Simulation summary

PBEsol run on Ge(100)-(2×1):H with one H bonded to each Ge of every dimer, band of the N-C stretch of CH3 bonded to N (mixed with the C-C stretch of CH3 bonded to C; rock of CH3 bonded to C; one mode per cell) at the reacting site after the step Ge-H* + Hf(NEtMe)4 → Ge-NEtMe* + HfH(NEtMe)3, in-plane cell area of 1.3 nm² (remark: the product may have lower forms) finished: mean length of the bonds involved in the stretch = 1.450 angstrom
r2SCAN run on Al₃V [I4/mmm], (110) cleavage, D022 structure, asymmetric cut, Al and V+Al terminations, interplanar spacing 1.32 Å (remark: r2SCAN probably overstates the clean faces' magnetism) finished: normal traction Tn at rigid opening δ = 1.4 Å = 13.2 GPa, normal traction Tn at rigid opening δ = 1.9 Å = 7.45 GPa, normal traction Tn at rigid opening δ = 2.6 Å = 2.98 GPa, normal traction Tn at rigid opening δ = 3.6 Å = 0.99 GPa
r2SCAN with HSE06 band edges run on GaP, B interstitial defect (remark: a lower state may be missing; a charge may not be stable) finished: ZPL position for hole capture by a center of charge 0 = 1.47 eV, Franck-Condon shift dFC for capture of a hole by a center of charge 0 = 0.84 eV, PL band width W(300 K) for hole capture by the 0 state = 0.51 eV
LAK ΔSCF on r2SCAN geometries run on a-InGaZnO (In:Ga:Zn = 1:2:1), Zn atom (neighbours O at 1.98, 1.98, 2.00 and 2.01 Å; nearest metal Ga at 2.79 Å), defect-free quenched configuration #6 (remark: not checked against measurements; a learned potential made the glass) finished: Zn 2p chemical shift in binding energy, referenced to the average of all Zn sites in the defect-free film = 0.05 eV
r2SCAN run on amorphous Ga-Zn oxide (Ga:Zn = 1:1), O atom (bonded to 2 Ga and 2 Zn; to 1 Ga and 2 Zn without the defect; 2.59 Å from the defect) at interstitial H (charge -1; as H on metal; nearest metals Zn at 1.6 Å, Zn at 1.8 Å, Ga at 3.1 Å, Ga at 3.2 Å and Zn at 3.3 Å) (remark: such values missed their lab check; a learned potential made the glass; usually not the lowest form at this charge) finished: ¹⁷O NMR quadrupolar coupling parameter C_Q = -2.84 MHz, asymmetry ηQ of the quadrupole coupling tensor = 0.37
optB88-vdW//rev-vdW-DF2 run on atomic O adsorbed on Si-terminated MnP-type RhSi(011) (axes b < a < c) precovered with 15.2 Si per nm², in-plane cell area 1.58 nm² (remark: the same calculation in rev-vdW-DF2 missed its lab check on clean surfaces) finished: formation energy w.r.t. H₂O(g) + H₂(g) = -1.29 eV, coverage-induced change in adsorption energy from the clean surface (positive if weaker) = -1.30 eV
r2SCAN ΔSCF run on monoclinic HfO2 [P21/c], In on Hf's site next to Ti on Hf's site, charge -1, atom: O with 1 Ti at 1.83 Å, 1 Hf at 2.16 Å and 1 In at 2.17 Å, 1.8 Å from the defect (remark: such values missed their lab check) finished: O 1s core-level shift relative to the same site in the perfect crystal = -0.18 eV, O 1s XPS chemical shift vs. the mean of all oxygen sites in the defect-free crystal = -0.43 eV, initial-state contribution to the O 1s core-level shift relative to the same site in the perfect crystal = 0.20 eV, final-state term of the O 1s CLS (referenced to the equivalent site in the defect-free bulk) = -0.38 eV
r2SCAN+rVV10 run on diamond(100)-(2×1), with one H on each dimer atom, etch step (*C)2(*CH)CH + HCl(g) → (*C)2CHCl + *CH2 (HCl breaking the C-C dimer bond), 1.01 nm² cell (remark: its k-points omit Γ, so the gap may be too wide) finished: position of the slab's highest filled level prior to reaction, with the vacuum level set to zero = -4.66 eV, slab conduction band minimum (CBM) including surface states, relative to vacuum, before reaction = -0.30 eV
DD-r2SCAN run on α-Al2O3 [R-3c], Be on Al's site, net spin 1 μB at charge 0 and 0 μB at charge -1 (remark: from an extrapolated curve; such barriers missed their lab check, and real ones can be far lower) finished: hole capture barrier Eb (classical, CCD, initial charge state q = -1) = 0.10 eV
PBEsol run on Cu [Fm-3m], Cl randomly substituted for Cu, 12.0 for every 100 atomic sites of the perfect crystal (remark: the lattice partly rebuilt itself on relaxing; a cell changed shape, which a film might not allow) finished: mass density = 7.72 g cm⁻³, volume change relative to the perfect crystal with the same number of lattice sites (uncertainty at least 0.5 percentage points) = 14.8 %
r2SCAN molecular dynamics run on Si₃N₄, N primary knock-on atom (PKA), β-Si₃N₄ lattice, threefold-axis site, 3 Si nearest neighbours, 182-atom supercell, 0 K, recoil roughly along a bond, 3° off it, toward that neighbour, 3° from the closest bond direction, 87° from the c axis, line passing 0.1 Å from the Si atom 1.7 Å ahead, one trajectory after a 56.3 eV kick (remark: there may be one vacancy fewer) finished: number of surviving N vacancies = 1, number of surviving Si vacancies = 2
ωB97M-V/SMD//B3LYP-D4 run on aqueous-phase oxidation of GeH₂(OH)-SGeH₃ (a model cluster for GeS₂) with H₂O₂ at the Ge-S bond, 3 extra explicit H2O, [etchant] = 1 M, multistep oxidation pathway (remark: this method missed its lab check; probably too high, as this functional overestimates saddles with a long O-O bond) finished: Gibbs energy of TS-1 relative to the free reactants, S-O forms and O-O breaks, at 25 °C = 156.7 kJ/mol